First-principles data

1. Ga₃Hf₂Rh₆Zr (Immm): GGA-PBEsol enthalpy of formation -0.91 eV/atom
2. FeSi-type RuSi (P2₁3), +1% uniaxial strain parallel to [110]: r²SCAN strain energy Es 1.213 meV atom⁻¹, uniaxial stress (tension positive) 2.976 GPa